DFT results

* NaTlFe2Se4 (C2), on the lattice of NaTlFe2S4: r²SCAN (remark: doubtful: it relaxed to a cell whose proportions differ from the given one's by over 8%) theoretical bandgap energy 0.79 eV
* ThCr2Si2-type Ir2SmSi2: LDA (VWN) theoretical bandgap energy 0.00 eV
* AlIn3SbP3 (Pmm2): r2SCAN0+SOC theoretical bandgap energy 2.07 eV
* InCu3Zr4 (P4/mmm): DFT-LDA theoretical bandgap energy 0.00 eV
* AlGaIn3P5 (R3m): r2SCAN+rVV10 theoretical bandgap energy 1.14 eV
* MgCd4S4Se (R3m), +2.4% biaxial (11-20) strain at constant perpendicular cell length: HSE theoretical bandgap energy 1.66 eV
* Cu3Pd (Cmcm): GGA-PBEsol theoretical bandgap energy 0.00 eV [lab value: Cu3Pd (Fm-3m): band gap 0 eV (a metal, no gap)]
* ordered PbS0.8Te0.2 (R-3m), ε_biax = -1% in the (11-20) plane: HSE theoretical bandgap energy 0.78 eV
* Cu3Al (R-3m): DFT-LDA theoretical bandgap energy 0.00 eV
* Hg2CdSeTe2 (I-4m2): GGA-PBEsol theoretical bandgap energy 0.00 eV
* GaTe (R-3m), using the GaSe cell parameters: HSE06+D3 theoretical bandgap energy 0.64 eV [lab value: unstrained GaTe (monoclinic, C2/m): band gap 1.7 eV]
* NbLaMg2O6 (I4/m): HSE theoretical bandgap energy 2.75 eV